DFT results

PET-OMat-S (machine-learned potential) predicts that orthorhombic Pd3NiCo4Fe8 in Pmm2, #25 (remark: doubtful: the cell and its end members may not have kept one structure) has a formation energy referenced to the Pmma phases of Fe2CoNi and Fe2CoPd of 40.90 meV/atom.
PBE gives the (010) surface plane of orthorhombic GeSi3O8 in Immm, #71 (9.1 Å slab) an electron affinity of 4.90 eV.
PBE gives P substituting for C (3-fold site) in NbSiC2 in R3m (1 in 14) a lattice parameter a of 3.236 Å, a lattice constant c of 16.94 Å, an average bond length at the dopant site (3 nearest neighbors) of 2.268 Å and a volume change per atom of 3.283 %.
MS2 gives an atomically thin sheet of trigonal ScGe2SbS5 in P3m1, #156 (1-layer-thick film) (remark: doubtful) an ionization potential (IP) of 6.62 eV.
EAM (force field) predicts that tetragonal CuFe in P4/mmm, #123 has an elastic modulus C44 of 68.37 GPa, a Poisson's ratio (Voigt–Reuss–Hill average) of 0.373, a longitudinal wave speed cL in a polycrystal of 4.502 km s⁻¹, a polycrystalline transverse sound velocity of 2.027 km s⁻¹ and an elastic-constant Debye temperature TD of 297.3 K.
PET-OMat-S (machine-learned potential) predicts that Cu substituting for Mg (site 1 of 2) in MgZnO2 in Pmmm (1 in 12) has a ΔE_sub of 4.81 eV.
rev-vdW-DF2 predicts that the (100) surface of Ge2Si in Pmn21 (7.8 Å film, hydrogen-capped) has an electron affinity of 3.44 eV.
PBEsol predicts that the (010) surface plane of orthorhombic NbTaHfC3 in Imm2, #44 (4.5 Å slab) has a specific surface energy of 2.02 J m⁻².
PBE predicts that AlBN2 in Cm has a mean atomic volume of 9.1 Å³ per atom.
r2SCAN gives monoclinic Mg3SbAs in C2/m, #12 a largest normal-mode wavenumber at the simulation cell's Brillouin-zone center of 323.9 1/cm.
PBE predicts that the (101) surface plane of tetragonal WLi4O4 in I4/m, #87 (5.9 Å slab) has a specific surface energy of 0.43 J m⁻².
PBE predicts that the (110) surface plane of tetragonal AuPd in P4/nmm, #129 (4.0 Å slab) has a DOS within ~0.2 eV of EF of 1.263 states/eV per atom.
r2SCAN gives an atomically thin sheet of ZrHfSe4 an ionization potential (IP) of 5.98 eV.
PBEsol gives the (11-20) surface of Li2F in P-3m1 (5.8 Å film) a DOS within ~0.2 eV of EF of 0.146 states/eV per atom.
revPBE predicts that trigonal ZrSSe in P-3m1, #164 has a computed bandgap energy of 0.00 eV. In experiments on ZrSSe (P-3m1), the band gap is 1.46 eV (single crystal, n-type, approximate).
PBE0 predicts that a neutral Ga-on-As antisite defect (GaAs) (site 2 of 2) in monoclinic Al3Ga3As4Bi2 in Cm, #8 (48-site supercell) (remark: doubtful) has a computed width of the largest electronic gap close to EF of 0.667 eV.
r2SCAN predicts that tetragonal Mo3W in P4/mmm, #123 has a DOS within ~0.4 eV of EF of 0.545 states/eV per atom.
PBEsol predicts that Ta substituting for Ti in ZrTiCoSi2 in I-4m2 (20% Ta) has a lattice parameter a of 3.760 Å, a lattice constant c of 10.66 Å, an average bond length at the dopant site (8 nearest neighbors) of 2.561 Å and a volume change per atom of 0.821 %.
PBE predicts that orthorhombic Ga3InPAs2Sb in Pmm2, #25 (remark: doubtful: it includes the strain energy of another functional's geometry) has a formation energy referenced to the Pmm2 phases of In4PAs2Sb and Ga4PAs2Sb of -0.211 meV/atom.
PBE gives a neutral Mg vacancy in MgNiF4 in Cmmm (24-atom cell) a mean outward displacement of first-shell atoms from the defect site of 0.167 Å and a maximum displacement of a host atom from its unrelaxed position of 0.208 Å.
PBE predicts that monoclinic NbTa3As3P in C2, #5 has a lattice parameter a of 4.861 Å, a b lattice parameter of 11.66 Å and a lattice constant c of 4.857 Å.
AM05 gives Cd2MgSeTe2 in P3m1 a hole effective mass mh* harmonically averaged over directions of 0.260 m0.
PET-OMAD-S (machine-learned potential) predicts that the (001) surface plane of cubic CdO in Fm-3m, #225 (14.1 Å slab) has a specific surface energy of 0.63 J m⁻². In the lab, CdO (Fm-3m) shows a mean surface energy of 0.5 J/m² (rough surface enthalpy from heat of dissolution of powder, heat of solution calorimetry).
PET-OMat-S (machine-learned potential) gives a neutral Ge vacancy in SrCaGe in Pnma (24-atom cell, from the pure elements) a formation energy E_f of 2.64 eV.
HSE06@PBE predicts that the (11-20) surface plane of rhombohedral ZnMgSe2 in R3m, #160 (12.4 Å slab) has a computed Eg (direct) of 2.943 eV.
MACE-MPA-0+D3(BJ) (machine-learned potential) gives a neutral Si monovacancy (VSi) (site 2 of 2) in tetragonal ZrHfSi2O8 in I-4m2, #119 (vs. pure elements, 36 atoms/cell) a formation energy E_f of 14.76 eV.
PBE predicts that the (100) surface plane of tetragonal HfGeO4 in I-4m2, #119 (3.9 Å slab) has an electron affinity of 4.73 eV.
vdW-DF-cx gives monoclinic GaAlIn2P3As in Cm, #8 (remark: doubtful: it includes the strain energy of another functional's geometry) a formation energy referenced to the Cm phases of In2Ga2P3As and In2Al2P3As of 2.315 meV/atom.
PBE predicts that orthorhombic K2Rb2OBr2 in Imm2, #44 has a bulk elastic modulus of 14 GPa.
LDA gives the (100) surface plane of orthorhombic NiTiGe2 in Pmn21, #31 (3.9 Å slab) a DOS within ~0.2 eV of EF of 0.646 states/eV per atom.
TPSS predicts that rhombohedral In3AlSb3N in R3m, #160 has a formation energy referenced to the P-43m phases of In4Sb3N and Al4Sb3N of -22.14 meV/atom.
PBEsol gives the (101) surface plane of tetragonal TiSb2 in I4/mcm, #140 (6.5 Å slab) a specific surface energy of 1.09 J m⁻².